Calculated properties

| crystal | symmetry | case | functional | remark | work function [eV] |
|---|---|---|---|---|---|
| InSbSe3 | - | point defect Ti_In in a sheet, 1 out of 4 | EV93 | doubtful | 4.44 |
| (001)-oriented Si6VW2 surface | C222 | 6.4 Å slab | TASK | - | 3.91 |
| YScPd2 | - | (110) film, about 7 Å thick, with Ni for the outermost Pd | MS-B86bl | - | 3.16 |
| (100)-oriented NbPdTa surface | P4/nmm | 4.9 Å slab | HSEsol+SOC | - | 3.96 |
| (10-10)-oriented IrNi2Zn3Zr3 surface | P-62m | 18.3 Å slab | DFT-LDA | - | 3.54 |
| (100)-oriented FO4Rb3 surface | I4/mmm | 4.0 Å slab | DFT-LDA | - | 3.70 |
| (100)-oriented IrNi2Rh surface | I-4m2 | 5.4 Å slab | r2SCAN+rVV10 | - | 5.25 |
| (101)-oriented CaCo2Sn2 surface | I4/mmm | 3.9 Å slab | PBEsol+SOC | doubtful | 4.35 |
| Fe3GeSn | - | slab model of the (10-11) surface, slab thickness of about 8 Å, surface indexed in the ordered cell | HSE | doubtful | 4.65 |
| (100)-oriented Cu3Ni7 surface | C2/m | 12.3 Å slab | GGA-PBEsol | - | 4.79 |
| Ti4CP2N | P-3m1 | (11-20) surface, 7.8 Å film | GGA-PBEsol | - | 4.04 |
| Rh8Ru | - | slab model of the (100) surface, approximately 8 Å thick, {110} in cubic notation, with gold replacing the outermost rhodium | HSEsol | - | 5.30 |